First-principles data

compound	space group	system	method	surface energy [J/m2]
TlSc4S3	P6_3/mmc	(10-12) surface plane	r2SCAN meta-GGA	0.97
chalcopyrite CdSnSb2	-	(211) surface plane	r2SCAN+rVV10	0.57